Q: What does rev-vdW-DF2 give for cubic CV?
A: The minimum C-C distance is 2.930 Å, the d_min(C-V) is 2.072 Å and the minimum V-V distance is 2.930 Å.

Q: What does rev-vdW-DF2 give for CRu (space group P6̄m2) (remark: has imaginary modes)?
A: The minimum C-C distance is 2.674 Å, the d_min(C-Ru) is 2.149 Å and the minimum Ru-Ru distance is 2.674 Å.

Q: What does r²SCAN give for the (32-52) twin boundary in WC-type WC?
A: The minimum C-C distance is 2.68 Å, the minimum C–W separation is 2.04 Å and the minimum W-W distance is 2.63 Å.

Q: What does r²SCAN give for the Σ83 (735)[11-2] symmetric tilt grain boundary in diamond-cubic C?
A: The shortest C-C distance is 1.44 Å.